Calculated properties

Within AM05, orthorhombic ZrNb3C4 (zirconium niobium carbide) (No. 47) is found to have a formation energy from the elements of -0.69 eV atom⁻¹. L21 LuCu2In was studied in PET-OMat-S (machine-learned potential), where its formation energy from the elements equals -0.32 eV atom⁻¹. Within r2SCAN+rVV10, orthorhombic PbZnSn2Se4 (lead zinc tin selenide) (No. 47) (remark: doubtful: it includes the strain energy of another functional's geometry) is found to have a formation energy from the elements of -0.48 eV atom⁻¹. tetragonal Cd-Y-Sn compound CdYSn2 (No. 123) was studied in r2SCAN, where its formation energy from the elements equals -0.46 eV atom⁻¹. rhombohedral ordered Sc0.5In0.25Al0.25N (No. 166) was studied in PET-OMat-S+D3(BJ) (machine-learned potential), where its formation energy from the elements equals -1.30 eV atom⁻¹. monoclinic H4SnP2F2 (No. 12) was studied in r2SCAN+D3(BJ), where its formation energy from the elements equals -0.71 eV atom⁻¹. triclinic ordered In0.5Ga0.5BiO4 (No. 2) was studied in r2SCAN, where its formation energy from the elements equals -1.31 eV atom⁻¹. MgCd5S4TeSe (Cm) was studied in SevenNet-0 (machine-learned potential), where its formation energy from the elements equals -0.70 eV atom⁻¹. tetragonal Ca3Ag2Ge (calcium silver germanide) (No. 123) was studied in PBEsol, where its formation energy from the elements equals -0.41 eV atom⁻¹. rhombohedral Au8OF6 (No. 148) was studied in LDA (remark: doubtful: it includes the strain energy of another functional's geometry), where its formation energy from the elements equals -0.33 eV atom⁻¹. cubic Li-Y-Au-In compound LiYAuIn (No. 216) was studied in HSE06 (remark: doubtful: it includes the strain energy of another functional's geometry), where its formation energy from the elements equals -0.73 eV atom⁻¹. GaAlPN (P3m1) was studied in HSE06 (remark: doubtful: it includes the strain energy of another functional's geometry), where its formation energy from the elements equals -0.44 eV atom⁻¹. Within PET-OMAD-S (machine-learned potential), AlMoPt6 (P4/mmm) is found to have a formation energy from the elements of -0.47 eV atom⁻¹. Within PBEsol, hexagonal TaTi2C3 (tantalum titanium carbide) (No. 187) is found to have a formation energy from the elements of -0.23 eV atom⁻¹. Pb5Si2C (Cmm2) was studied in PBEsol, where its formation energy from the elements equals 0.49 eV atom⁻¹. Within MS2, V4ZnAlC2 (P-6m2) (remark: doubtful: it includes the strain energy of another functional's geometry) is found to have a formation energy from the elements of -0.43 eV atom⁻¹. Within PBEsol, PbFe2S4 (I4/m) is found to have a formation energy from the elements of -0.41 eV atom⁻¹. orthorhombic Ag2ZnSnS2Te2 (No. 42) was studied in vdW-DF-cx (remark: doubtful: it includes the strain energy of another functional's geometry), where its formation energy from the elements equals -0.23 eV atom⁻¹. Within PBEsol, tetragonal Zn-Ag-Ga compound Zn2AgGa (No. 123) is found to have a formation energy from the elements of 0.01 eV atom⁻¹. Within optB88-vdW, hexagonal Ti2NbMoN4 (titanium niobium molybdenum nitride) (No. 187) (remark: doubtful: it includes the strain energy of another functional's geometry) is found to have a formation energy from the elements of -1.34 eV atom⁻¹. Within r2SCAN, La3Y3Zn3AlSn2 (Imm2) is found to have a formation energy from the elements of -0.52 eV atom⁻¹. Within rSCAN, orthorhombic CdHg2STe2 (No. 21) (remark: doubtful: it includes the strain energy of another functional's geometry) is found to have a formation energy from the elements of -0.21 eV atom⁻¹. Within SOGGA, orthorhombic Ag-Cu compound Ag3Cu (No. 25) is found to have a formation energy from the elements of 0.09 eV atom⁻¹. Na4In2PSb (Amm2) was studied in PET-OMat-S (machine-learned potential), where its formation energy from the elements equals -0.18 eV atom⁻¹.